Calculated properties

Crystal, Space group, Theory, Rigidity modulus [GPa], Elastic modulus (E) [GPa]
La2TiO5, Pnma, r2SCAN+U, 53, 138
Bi12ZrO20, I23, r²SCAN, 32, 82
Na3Cu3P2, R-3m, r²SCAN, 22, 56
Ti4O4N, I4/m, r²SCAN, 123, 310
KMn2Fe8GaAs4, P4/m, r²SCAN, 49, 124
Ti9Si12Se2S, F222, r²SCAN, 97, 234
B2 MgAu, -, r²SCAN, 33, 90
Mg3MnO4, Pm-3m, r2SCAN+U, 110, 268
Dy2Ru2Sn, Immm, r²SCAN, 41, 110
KLa7Pt2Rh2Te6, P-3m1, r2SCAN+rVV10, 22, 58
Sc2HfPt3SnSb2, Cmc21, r2SCAN+rVV10, 47, 125
ZrSe, I4_1md, r2SCAN+rVV10, 81, 201
Ba2Pd6Si, R-3m, r²SCAN, 30, 82
Cs5Cd3F11, P4/mmm, r2SCAN+rVV10, 19, 51
Sc2TaNb20S40, P-1, LDA, 50, 121
AgCr2F7, P-1, r²SCAN, 28, 75
Ho5Tm3Ir2Al2, F-43m, r²SCAN, 34, 89
Ca7TiN6, Ibam, r²SCAN, 49, 125
CuTe2I, P21/c, r2SCAN+D4, 11, 28
Al2CmN3, Cmc2_1, r²SCAN, 79, 205
SnIrTe, P2_1/c, r2SCAN+rVV10, 75, 188
CsPa2P3, P-3m1, r²SCAN, 30, 77
Sc2ZrInP2S2, R-3m, r²SCAN, 43, 109
Ca3Ho3MnBi2, P-62m, r²SCAN, 29, 70
Hf3TiO2N4, Ibca, r²SCAN, 111, 285
Sc2ZnTe, Cmcm, r²SCAN, 32, 82
SrNiO3, Pbca, r2SCAN+U, 51, 129
BaNiGeO, P4/nmm, r2SCAN+rVV10, 41, 108
Na3CaPt6B2, P6/mmm, r²SCAN, 34, 90
Ta2FeOsAl2, P4/mmm, r²SCAN, 85, 222
Pt2InGaAl, P3m1, r2SCAN+rVV10, 55, 149
RbAlTh2Ti2O10, P2_1/c, r²SCAN, 48, 123